NbTaK2O6 [Fm-3m, cubic], neutral O vacancy defect, 30 atoms per supercell, pure elements as reference by MACE-MPA-0 (machine-learned potential) -> defect formation enthalpy ΔH_f 4.79 eV